1. CdZnS2 (Pmn21), on the lattice of CdZnSe2: PBEsol+U calculated direct gap E<sub>g</sub>,dir 1.082 eV
2. PbGe<sub>3</sub>O<sub>8</sub> (Cmmm, No. 65): HSE calculated direct gap E<sub>g</sub>,dir 2.145 eV
3. GaAlAsSb (P3m1): AM05 calculated direct gap E<sub>g</sub>,dir 0.279 eV
4. cubic Ag1 F6 Fr2 Ga1 (Fm-3m): HSE03 calculated direct gap E<sub>g</sub>,dir 4.560 eV, polycrystalline shear modulus in the Voigt-Reuss-Hill approximation 7.45 GPa, VRH Young's modulus 21.06 GPa, elastic constant C<sub>11</sub> 42.94 GPa, elastic constant C<sub>12</sub> 39.62 GPa, elastic constant C<sub>44</sub> 17.65 GPa